Calculated properties

Calculations on ScLa2Zn3 [P4/mmm] with DFT (PBEsol) yield an elastic tensor component C33 of 86.72 GPa, an elastic tensor component C44 of 35.33 GPa, a ħω_p (directional average) of 3.905 eV, an ab-plane unscreened plasma frequency of 4.233 eV, a c-axis Drude plasma frequency of 3.150 eV and a direction-averaged resistivity scaling figure of merit (ρ_0λ) of 12.68 10⁻¹⁶ Ω m².
With DFT (PBEsol), we obtain for Zr2VC3 [P4/mmm] an elastic tensor component C33 of 542.3 GPa, an elastic tensor component C44 of 158.3 GPa, a Poisson's ratio from the Hill-averaged bulk and shear moduli of 0.216, a polycrystalline longitudinal sound velocity of 8.605 km/s, a speed of sound (shear waves, polycrystal) of 5.178 km/s and a Debye temperature Θ_D from the average sound velocity of 755.6 K.
Calculations on tetragonal Y2OsAgC [P4/mmm, no. 123] with DFT (PBEsol) yield an elastic tensor component C33 of 473.9 GPa, an elastic tensor component C44 of 41.58 GPa, a Poisson's ratio from the Hill-averaged bulk and shear moduli of 0.285, a polycrystalline longitudinal sound velocity of 4.987 km/s, a speed of sound (shear waves, polycrystal) of 2.733 km/s and a Debye temperature Θ_D from the average sound velocity of 341.2 K.
With DFT (PBEsol), we obtain for rhombohedral CaSb2HfO6 [R3, no. 146] an elastic tensor component C33 of 40.65 GPa, an elastic tensor component C44 of 19.13 GPa, a Poisson's ratio from the Hill-averaged bulk and shear moduli of 0.212, a polycrystalline longitudinal sound velocity of 3.368 km/s, a speed of sound (shear waves, polycrystal) of 2.035 km/s and a Debye temperature Θ_D from the average sound velocity of 266.8 K.
Calculations on rhombohedral potassium hexafluoroplatinate(V) [R-3, no. 148] with DFT (PBEsol) yield an elastic tensor component C33 of 31.16 GPa, an elastic tensor component C44 of 6.64 GPa, a Poisson's ratio from the Hill-averaged bulk and shear moduli of 0.280, a polycrystalline longitudinal sound velocity of 2.300 km/s, a speed of sound (shear waves, polycrystal) of 1.271 km/s and a Debye temperature Θ_D from the average sound velocity of 171.3 K.
With DFT (PBEsol), we obtain for tetragonal ordered Ta0.5Nb0.5Ru3 [P4/mmm, no. 123] an elastic tensor component C33 of 425.4 GPa, an elastic tensor component C44 of 188.9 GPa, a Poisson's ratio from the Hill-averaged bulk and shear moduli of 0.295, a polycrystalline longitudinal sound velocity of 6.196 km/s, a speed of sound (shear waves, polycrystal) of 3.342 km/s and a Debye temperature Θ_D from the average sound velocity of 457.6 K.
Calculations on rhombohedral Hf2Cr3Mn [R-3m, no. 166] with DFT (PBEsol) yield an elastic tensor component C33 of 319.9 GPa, an elastic tensor component C44 of 74.60 GPa, a Poisson's ratio from the Hill-averaged bulk and shear moduli of 0.341, a polycrystalline longitudinal sound velocity of 5.298 km/s, a speed of sound (shear waves, polycrystal) of 2.605 km/s and a Debye temperature Θ_D from the average sound velocity of 360.3 K.
With DFT (PBEsol), we obtain for trigonal RuAl5 [P-3m1, no. 164] an elastic tensor component C33 of 190.0 GPa, an elastic tensor component C44 of 42.84 GPa, a Poisson's ratio from the Hill-averaged bulk and shear moduli of 0.281, a polycrystalline longitudinal sound velocity of 6.511 km/s, a speed of sound (shear waves, polycrystal) of 3.594 km/s and a Debye temperature Θ_D from the average sound velocity of 478.8 K.
Calculations on tetragonal Nb7Mo [I4/mmm, no. 139] with DFT (PBEsol) yield an elastic tensor component C33 of 279.8 GPa, an elastic tensor component C44 of 15.35 GPa and a Poisson's ratio from the Hill-averaged bulk and shear moduli of 0.435.
Calculations on Hf4AlPC2 [P-6m2] with DFT (PBEsol) yield an elastic tensor component C33 of 289.1 GPa, an elastic tensor component C44 of 129.5 GPa, a Poisson's ratio from the Hill-averaged bulk and shear moduli of 0.215, a polycrystalline longitudinal sound velocity of 5.405 km/s, a speed of sound (shear waves, polycrystal) of 3.257 km/s and a Debye temperature Θ_D from the average sound velocity of 429.6 K.
With HSE06 hybrid DFT, we obtain for trigonal SrLa [P-3m1, no. 164] an elastic tensor component C33 of 39.21 GPa, an elastic tensor component C44 of 5.55 GPa, a Poisson's ratio from the Hill-averaged bulk and shear moduli of 0.311, a polycrystalline longitudinal sound velocity of 2.627 km/s, a speed of sound (shear waves, polycrystal) of 1.377 km/s and a Debye temperature Θ_D from the average sound velocity of 127.2 K.
Calculations on tetragonal W4CuGa [I422, no. 97] with HSE06 hybrid DFT yield an elastic tensor component C33 of 420.5 GPa, an elastic tensor component C44 of 102.4 GPa, a Poisson's ratio from the Hill-averaged bulk and shear moduli of 0.359, a polycrystalline longitudinal sound velocity of 4.833 km/s, a speed of sound (shear waves, polycrystal) of 2.268 km/s and a Debye temperature Θ_D from the average sound velocity of 309.6 K.